## CaRhZn4 [No. 51]
r2SCAN results
R at λ = 450 nm: 48 %
R at λ = 550 nm: 67 %
R at λ = 633 nm: 70 %
R at λ = 650 nm: 70 %

## Hf3Rh2C2 [No. 139]
r2SCAN results
R at λ = 450 nm: 40 %
R at λ = 550 nm: 46 %
R at λ = 633 nm: 47 %
R at λ = 650 nm: 46 %

## Ba5Al5Sb [P-6m2]
r2SCAN results
R at λ = 450 nm: 48 %
R at λ = 550 nm: 47 %
R at λ = 633 nm: 49 %
R at λ = 650 nm: 49 %

## LaRuGa4 [No. 51]
r2SCAN results
R at λ = 450 nm: 49 %
R at λ = 550 nm: 55 %
R at λ = 633 nm: 53 %
R at λ = 650 nm: 52 %